- GaIr₄Pr in Pmma: r²SCAN modulus of rigidity (G) 88 GPa, Young's modulus (Y) 231 GPa
- Ta4C2N in P-3m1: r²SCAN+rVV10 average volume per atom 12.0 Å³ per atom
- Fm3̄m ScS(100)/Fm3̄m TiN(100) interface: r²SCAN+rVV10 work per unit area to separate the interface into two free surfaces 1.03 J/m^2, shortest film–substrate distance 2.22 Å, ΔΦ (ScS relative to TiN) -0.125 eV
- P4₂/mnm RuO₂(100)/F4̄3m AlSb(110) interface: r²SCAN+rVV10 shortest film–substrate distance 1.75 Å, interface dipole potential step ΔV 1.31 eV
- P3̄m1 CaO₂H₂(0001)/P4/ncc Sr₃SiO₅(101) interface: r²SCAN+rVV10 work per unit area to separate the interface into two free surfaces 0.891 J/m^2, shortest film–substrate distance 1.34 Å, interface dipole potential step ΔV -1.05 eV
- P63/m Nb3Te4(10-10) on Im-3m Mo(110): r²SCAN+rVV10 work per unit area to separate the interface into two free surfaces 2.23 J/m^2, shortest film–substrate distance 2.54 Å, ΔΦ (Nb₃Te₄ relative to Mo) -1.04 eV
- Pm3̄m HfRu(111)/Fd3̄m C(111) interface: r²SCAN+rVV10 shortest film–substrate distance 2.09 Å
- P4/mbm Ta3B2(100) on R3m InGaZnO4(11-20): r²SCAN+rVV10 with HSE06 band edges (remark: this method failed a lab check: a barrier's change between two metals on one substrate) electron injection barrier -0.0326 eV, hole injection barrier 3.02 eV
- Fd3̄m TiW(100) [bcc (100)] deposited on F4̄3m BAs(110): r²SCAN+rVV10 with HSE06 band edges (remark: this method failed a lab check: a barrier's change between two metals on one substrate) electron injection barrier 1.46 eV, hole injection barrier 0.291 eV
- P2₁/c SrNb₂O₆(011)/P2₁/c Ba₂Bi₂O₅(100) interface: r²SCAN+rVV10 work per unit area to separate the interface into two free surfaces 0.933 J/m^2, shortest film–substrate distance 1.91 Å, interface dipole potential step ΔV -0.344 eV
- Pm3̄n V₃Sn(100) deposited on R3̄c InF₃(101̄4): r²SCAN+rVV10 with HSE06 band edges (remark: this method failed a lab check: a barrier's change between two metals on one substrate) electron injection barrier 0.626 eV, hole injection barrier 5.81 eV
- Ca2SnS4 in Pnma: r²SCAN average volume per atom 26.8 Å³ per atom
- P6₃mc CdS(112̄0) on a Pmc2₁ ScAlN₂(110) [wurtzite (10-10)] substrate: r²SCAN+rVV10 with HSE06 band edges valence-band offset (CdS minus ScAlN₂) -0.0375 eV, conduction-band offset (CdS minus ScAlN₂) -2.06 eV
- MoSSe/ZrSSe heterobilayer: r²SCAN+rVV10 with HSE06 band edges (remark: this method failed a lab check: barrier for holes) valence-band offset (ZrSSe minus MoSSe) -0.691 eV
- ZrS2 on PtTeS: r²SCAN+rVV10 with HSE06 band edges (remark: this method failed a lab check: barrier for holes) valence-band offset (PtTeS minus ZrS₂) 0.497 eV
- Pm-3m Ti3AlN(100) on F-43m BN(100), fit 2: r²SCAN+rVV10 shortest film–substrate distance 1.98 Å, interface dipole potential step ΔV -2.95 eV
- F4̄3m AlAs(110)/F4̄3m GaAs(110) interface: r²SCAN+rVV10 work per unit area to separate the interface into two free surfaces 1.84 J/m^2, shortest film–substrate distance 2.45 Å, interface dipole potential step ΔV -0.0979 eV
- HfTe₃ in bilayer form: r²SCAN+rVV10 interlayer normal stiffness 54.8 GPa/nm, shear stiffness 14.3 GPa/nm, interlayer gap between outermost atomic planes 3.34 Å
- BiTeI/PtSe₂ heterobilayer: r²SCAN+rVV10 binding energy between the layers 12.3 meV/Å^2, interlayer distance 3.58 Å, potential step due to the interface dipole -0.0633 eV
- PbSn0.75Ti0.25O3/CaHfO3 on PbSn0.75Ti0.25O3(001): a dielectric-dependent hybrid+SOC valence-band offset (PbSn₀.₇₅Ti₀.₂₅O₃ minus CaHfO₃) 0.817 eV, calculated energy gap of PbSn₀.₇₅Ti₀.₂₅O₃ 3.45 eV, calculated energy gap of CaHfO₃ 6.63 eV
- TlGa3O6 in Pna21, carriers: electrons: HSE smallest vertical energy difference, up to 5 eV, between the electron band and the next band near the conduction band edge in HSE06 1.95 eV
- Sc₂NbWC₃H in R3̄m: r²SCAN D_calc 7.37 g/cm^3, formation energy with respect to competing phases -10 meV per atom, crystal binding energy relative to isolated atoms 6.60 eV atom⁻¹, density of states at the Fermi energy 0.27 per eV per atom
- SnSe monolayer/ZrN(100) interface: r²SCAN+rVV10 (remark: the sheet didn't stay whole) rigid work of separation 1.35 J/m^2, interlayer distance 2.89 Å, work function Φ of the contact 2.25 eV, vacuum level shift on adding the 2D layer 1.23 eV
- GaSb–In₀.₆₈₇₅Al₀.₃₁₂₅As₀.₇₅Sb₀.₂₅ heterointerface, strained to In₀.₇₅Al₀.₂₅As (110): HSE06+SOC conduction-band offset (In₀.₆₈₇₅Al₀.₃₁₂₅As₀.₇₅Sb₀.₂₅ minus GaSb) -0.459 eV, valence-band offset (GaSb minus In₀.₆₈₇₅Al₀.₃₁₂₅As₀.₇₅Sb₀.₂₅) 0.574 eV, calculated energy gap of GaSb 0.589 eV, calculated energy gap of In₀.₆₈₇₅Al₀.₃₁₂₅As₀.₇₅Sb₀.₂₅ 0.704 eV
- TiZrCu₂Tl₂Te₆(401) in C2/m: GGA-PBEsol surface formation energy 0.25 J/m^2
- R3̄m MoB₂(011̄2)/P6₃mc InN(0001)A interface, coincidence cell 2: r²SCAN+rVV10 (remark: this method failed a lab check: work of separation) work per unit area to separate the interface into two free surfaces 3.10 J/m^2
- Fm3̄m NaCl(100)/I4₁/a BaMoO₄(001) interface: r²SCAN+rVV10 work per unit area to separate the interface into two free surfaces 0.597 J/m^2, shortest film–substrate distance 2.30 Å, interface dipole potential step ΔV -0.281 eV
- Tl/BeTe(001): r²SCAN with HSE06 band edges (remark: this method failed a lab check: a barrier's change between two contacts on one III–V crystal; this method failed a lab check: a barrier's change between two nitrides or other such compounds on Si or Ge) electron injection barrier 2.13 eV, hole injection barrier 0.274 eV
- I4̄ InPS₄(100) on a Pn3̄m SiC₂N₄(111) substrate: r²SCAN+rVV10 with HSE06 band edges valence-band offset (InPS₄ minus SiC₂N₄) 0.427 eV, conduction-band offset (InPS₄ minus SiC₂N₄) -1.67 eV
- I4̄2d CuBSe₂(101)/F4̄3m GaAs(110) interface: r²SCAN+rVV10 work per unit area to separate the interface into two free surfaces 0.838 J/m^2, shortest film–substrate distance 2.26 Å, interface dipole potential step ΔV 0.00409 eV
- Fm3̄m BaF₂(110) on an I4̄2d AgGaTe₂(110) substrate: r²SCAN+rVV10 with HSE06 band edges valence-band offset (BaF₂ minus AgGaTe₂) -4.57 eV, conduction-band offset (BaF₂ minus AgGaTe₂) 3.20 eV
- Fm3̄m Cu(111)/I4₁md NbP(101) interface, coincidence cell 4: r²SCAN+rVV10 work per unit area to separate the interface into two free surfaces 2.99 J/m^2, shortest film–substrate distance 2.18 Å, ΔΦ (Cu relative to NbP) 0.354 eV